RbInTe₂ (space group I4/mcm, tetragonal) | rev-vdW-DF2 | computed electronic band gap: 0.95 eV
silicon(IV) oxide (space group Ia3̄d, cubic) | GGA-PBEsol | net spin moment: 0.00 μ_B/atom
Zn₂SnS₂Cl₄ (space group P4̄m2, tetragonal), gap: HSE06, wavelength: 299, thickness: 500 | r²SCAN+rVV10 | computed Kane energy E_P of the lowest direct interband transition: 1.23 eV
CaNb₂CN₂ (space group R3̄m, rhombohedral) | r²SCAN | computed electronic band gap: 0.00 eV
ZnWN₂ (space group R3m, rhombohedral) | HSE06 | formation energy per atom: -0.32 eV per atom
GeNbSe (space group P4/nmm) | r²SCAN | ratio of the two largest principal plasma energies (smaller/larger): 1 | solar absorption efficiency of a flat surface: 58 % | visible light transmittance of a film 10 nm thick: 31 % | plasmonic figure of merit −ε′/ε″ at 633 nm: 0.00 | reflectance at 633 nm: 39 % | difference in %R between polarizations (λ = 633 nm): 1 points
BaOsIrB₂ (space group I4̄m2, tetragonal) | r²SCAN | formation energy per atom: -0.44 eV per atom
FeCr(BO3)2 (space group R-3) | r²SCAN+U | bulk modulus: 205 GPa
GdInWO₆ (space group Pna2₁, orthorhombic) | r²SCAN (remark: the magnetic order is undecided) | largest atom-resolved magnetic moment: 6.87 μB | magnetisation μ_0M: 0.00 T | E(lowest non-FM order) − E(FM): 0.0 meV per magnetic atom
Dy4MgAl3B16 (space group Pmm2) | r²SCAN | r2SCAN resistivity of a square wire of width 8 nm at 300 K: 16.1 uOhm cm
W₆RuPt (space group Pm3̄, cubic) | r²SCAN | shear modulus: 120 GPa | modulus of elasticity: 319 GPa
LuTiO3 (space group Pnma) | Boltzmann equation in r²SCAN+U (remark: without scattering by spins) | ratio of maximum to minimum directional lattice thermal conductivity at 300 K from the Boltzmann transport equation with r2SCAN+U: 1.24 | lattice thermal conductivity along the least conductive direction at 300 K (BTE, r2SCAN+U): 4.09 W/(m·K) | κ_l,avg at T = 300 K from r²SCAN+U: 4.50 W/(m·K)
L12 lanthanum tristannide (space group Pm3̄m, cubic) | r²SCAN | volumetric mass density: 7.43 g/cm³ | decomposition energy ΔE_d (compound minus competing phases): 3 meV/atom | cohesion energy: 3.99 eV per atom | N(E_F): 0.71 per eV per atom
PtTiO4 (space group Cmmm), temperature: 300 | Boltzmann equation in r²SCAN+U | average lattice thermal conductivity at 300 K from the Boltzmann transport equation with r2SCAN+U: 27.12 W/(m·K) | lattice thermal conductivity along the least conductive direction at 300 K (BTE, r2SCAN+U): 17.67 W/(m·K) | ratio of maximum to minimum directional lattice thermal conductivity at 300 K from the Boltzmann transport equation with r2SCAN+U: 2.55 | r2SCAN+U BTE mode-averaged phonon linewidth normalized by frequency at 300 K: 1.98 % | proportion of κ_lat due to intermode phonon tunnelling at 300 K (Boltzmann transport, r²SCAN+U): 1.41 %
Rh8Zn3Si5 (space group R3), (2-1-16) surface | r²SCAN | surface energy: 1.78 J/m^2
Ti₃TaN₄ (space group I4/mmm, tetragonal) | r²SCAN | formation energy per atom: -1.74 eV per atom